Crystal, Symmetry, System, Theory, Remark, Surface energy [J/m2]
ordered Nb2BSn0.5Ge0.5, "P-6m2, No. 187", "(11-20) surface plane, 6.5 Å film", HSE, doubtful: it includes the strain energy of another functional's geometry, 2.65
tin ditelluride (SnTe2), "P-3m1, No. 164", "(11-20) surface plane, 10.7 Å film", rev-vdW-DF2, -, 0.44
V4AgGaC2, "P-6m2, No. 187", "(11-20) surface plane, 7.2 Å film", HSE, doubtful: it includes the strain energy of another functional's geometry, 2.69
Sr2NiGe, R3m, "(11-20) surface, 10.5 Å film", MACE-MPA-0 (machine-learned potential), -, 0.58
Co3Pd3Ni, "R3m, No. 160", "(11-20) surface plane, 3.9 Å film", EAM (force field), -, 1.95
TiSiO4, Cmmm, "(010) surface, 6.3 Å film", PET-OMAD-S (machine-learned potential), -, 0.83
MgZrZn2, "P4/mmm, No. 123", "(110) surface plane, 10.9 Å film", r²SCAN, -, 1.32
RhAsP, "P21/c, No. 14", "(001) surface plane, 8.2 Å film", optB86b-vdW, doubtful: it includes the strain energy of another functional's geometry, 1.46
Ca4RhAg3, "R-3m, No. 166", "(10-10) surface plane, 4.4 Å film", GGA-PBEsol, -, 0.75
RhCu5, "R32, No. 155", "(10-10) surface plane, 6.4 Å film", MACE-MPA-0 (machine-learned potential), -, 1.61
SrMgLaIn, "F-43m, No. 216", "(110) surface plane, 14.0 Å film", GGA-PBEsol, -, 0.69
MgAu4CuAl2, "R-3m, No. 166", "(10-10) surface plane, 6.4 Å film", vdW-DF-cx, doubtful: it includes the strain energy of another functional's geometry, 1.60
Ti5In, "Amm2, No. 38", "(010) surface plane, 8.8 Å film", HSE, doubtful: it includes the strain energy of another functional's geometry, 1.84
ordered Ga0.2Al0.8As0.2Sb0.8, "Imm2, No. 44", "(100) surface plane, 4.3 Å film", r²SCAN+SOC, doubtful: it includes the strain energy of another functional's geometry, 0.53
InSn3Bi, "P21/m, No. 11", "(010) surface plane, 6.0 Å film", HISS+SOC, doubtful: it includes the strain energy of another functional's geometry, 0.34
K3Sb2, C2/c, "(110) surface, 19.3 Å film", vdW-DF3-opt2, doubtful: it includes the strain energy of another functional's geometry, 0.27
Zr3Fe2Ir, "P4/mmm, No. 123", "(110) surface plane, 4.5 Å film", HSE, doubtful: it includes the strain energy of another functional's geometry, 1.51
LaAgF4, P4/mmm, "(101) surface, 9.9 Å film", HISS, doubtful: it includes the strain energy of another functional's geometry, 0.37
LaZn2In, Pmma, "(001) surface, 15.3 Å film", SevenNet-l3i5 (machine-learned potential), -, 0.26
Cs2CaF4, "I4/mmm, No. 139", "(001) surface plane, 22.1 Å film", vdW-DF-cx, doubtful: it includes the strain energy of another functional's geometry, 0.23
ordered HgSe0.5Te0.5, "Pmn21, No. 31", "(100) surface plane, 4.5 Å film", PET-OMAD-S+D3(BJ) (machine-learned potential), -, 0.34
CuCdAlS3, Cm, "(010) surface, 5.7 Å film", HISS, doubtful: it includes the strain energy of another functional's geometry, 0.56
MgPd5Al4, "P4/mmm, No. 123", "(110) surface plane, 6.4 Å film", HSE, doubtful: it includes the strain energy of another functional's geometry, 1.31
TaPd, "P4/nmm, No. 129", "(110) surface plane, 11.6 Å film", HSE, doubtful: it includes the strain energy of another functional's geometry, 2.36
Y3Ag3Si2Ge, "P-62m, No. 189", "(10-10) surface plane, 6.0 Å film", HSE, doubtful: it includes the strain energy of another functional's geometry, 1.55
L12 Pt3In, -, "(311) surface plane, 6.0 Å film", GGA-PBEsol, -, 1.89
ordered AlP0.4Sb0.6, "I-4m2, No. 119", "(100) surface plane, 6.2 Å film", r²SCAN, -, 0.76
Ti2TaMo2, "R-3m, No. 166", "(0001) surface plane, 9.2 Å film", MACE-MPA-0 (machine-learned potential), -, 2.24
Zr4SnC2Se, "P-6m2, No. 187", "(11-20) surface plane, 5.1 Å film", PET-MAD-S 1.6 (machine-learned potential), -, 2.07
AuSb, "Pnma, No. 62", "(010) surface plane, 7.6 Å film", MS-PBEl, doubtful: it includes the strain energy of another functional's geometry, 0.54
ZrTa2Nb3, "P4/mmm, No. 123", "(110) surface plane, 9.3 Å film", GGA-PBEsol, -, 2.19
ordered GeS0.2Se0.6Te0.2, "R3m, No. 160", "(11-20) surface plane, 7.9 Å film", LDA, doubtful: it includes the strain energy of another functional's geometry, 0.44